DFT results

## MgBi2O6 (P42/mnm), Sb substituting for Bi, 1 in 8
PET-MAD-S 1.6 (machine-learned potential) results
substitution energy: -2.39 eV

## Co<sub>12</sub>Mo<sub>2</sub>TiW (P-6m2), tantalum substitutional on molybdenum, 1 out of 6
HSE06 results
substitution energy: -1.41 eV

## YCuAl2 (C2/m), Ta substituting for Y (20-fold site), 1 in 9
rev-vdW-DF2 results
remark: doubtful: it includes the strain energy of another functional's geometry
substitution energy: 2.93 eV

## PdNi3GeSi3 (R3), Zn substituting for Pd, 1 in 4
OFR2 results
remark: doubtful: it includes the strain energy of another functional's geometry
substitution energy: 2.03 eV

## Ga<sub>2</sub>S<sub>2</sub>Te (I4<sub>1</sub>md), phosphorus substitutional on gallium, 1 out of 12
PBEsol results
substitution energy: 2.24 eV

## Pb7S2Se3Te2 (P-1), I substituting for Se (site 1 of 2), 1 in 6
SCAN results
remark: doubtful: it includes the strain energy of another functional's geometry
substitution energy: 0.57 eV

## Ti2Ni2Zn3 (R-3m), Co substituting for Ni, 1 in 8
HSE06 results
substitution energy: 0.66 eV

## Zr3Ta2Ge3 (P63/mcm), Nb substituting for Zr, 1 in 12
r2SCAN results
substitution energy: 0.94 eV

## ordered KNaSe<sub>0.5</sub>Te<sub>0.5</sub> (P4mm), rubidium substitutional on sodium, 1 out of 8
PET-MAD-S 1.6 (machine-learned potential) results
substitution energy: 0.76 eV

## La2OS2 (Ibam), As substituting for O, 1 in 6
HSE06 results
remark: doubtful: it includes the strain energy of another functional's geometry
substitution energy: 7.27 eV

## Hf<sub>3</sub>S<sub>7</sub>SeTa (P3m1), chlorine substitutional on sulfur (site 4 of 7), 1 out of 28
BEEF-vdW results
remark: doubtful: it includes the strain energy of another functional's geometry
substitution energy: -0.72 eV

## Ga<sub>2</sub>S<sub>4</sub>Zn (P-42m), arsenic substitutional on sulfur, 1 out of 16
r2SCAN results
substitution energy: 2.03 eV

## A15 AuTa<sub>3</sub> (Pm-3n), sodium substitutional on gold, 1 out of 8
r2SCAN+SOC results
substitution energy: 4.14 eV

## ordered InP<sub>0.4</sub>As<sub>0.2</sub>Sb<sub>0.4</sub> (Cm), silicon substitutional on phosphorus, 1 out of 6
BEEF-vdW results
remark: doubtful: it includes the strain energy of another functional's geometry
substitution energy: 1.30 eV

## Cr<sub>6</sub>LaS<sub>8</sub> (R-3), phosphorus substitutional on sulfur (3-fold site), 1 out of 16
PET-MAD-S 1.6 (machine-learned potential) results
substitution energy: 1.70 eV

## B20 CoSi (P213), Nb substituting for Co, 1 in 16
WC results
remark: doubtful: it includes the strain energy of another functional's geometry
substitution energy: 2.79 eV

## β-MgMoO<sub>4</sub>, indium substitutional on magnesium (site 1 of 2), 1 out of 4
PBEsol results
substitution energy: 4.47 eV

## C<sub>6</sub>CrTi<sub>3</sub>V<sub>2</sub> (C2/m), scandium substitutional on titanium (site 1 of 2), 1 out of 6
PBEsol results
substitution energy: 0.87 eV

## Fe<sub>8</sub>MnPt<sub>3</sub> (P2/m), silver substitutional on platinum (next to 11 Fe and 1 Mn), 1 out of 6
PBEsol results
remark: not the ground state
substitution energy: 1.56 eV

## ordered In<sub>0.75</sub>Ga<sub>0.25</sub>P<sub>0.5</sub>As<sub>0.5</sub> (R3m), tin substitutional on phosphorus (site 1 of 4), 1 out of 12
r2SCAN results
substitution energy: 1.91 eV

## VCoNi3Si7 (Amm2), Ga substituting for Si (site 3 of 5), 1 in 14
PET-OMat-S (machine-learned potential) results
substitution energy: 0.25 eV

## fergusonite YNbO4 (C2/c), Co substituting for Nb, 1 in 4
HSE06 results
remark: doubtful: it includes the strain energy of another functional's geometry
substitution energy: 9.56 eV

## orthorhombic LaO<sub>3</sub>Ti (Pnma), phosphorus substitutional on oxygen (4-fold site), 1 out of 24
SevenNet-l3i5 (machine-learned potential) results
substitution energy: 4.52 eV

## CoPt<sub>5</sub> (P-62m), aluminum substitutional on platinum (next to 2 Co and 10 Pt), 1 out of 30
optPBE-vdW results
remark: doubtful: it includes the strain energy of another functional's geometry
substitution energy: -2.50 eV